- monoclinic HfO2 in P21/c, interstitial C, charge -1, spin 1/2, about C1 symmetry, nucleus: Hf with 7 O at 2.04 to 2.28 Å and 1 C at 2.51 Å, 2.51 Å from the atom with the most spin: r2SCAN on HSE06 geometries (remark: this charge is never the stable one; the isotropic part lacks core polarization) isotropic ¹⁷⁷Hf hyperfine coupling a -18.1 MHz, axial ¹⁷⁷Hf hyperfine coupling b (A∥ = a + 2b) 2.56 MHz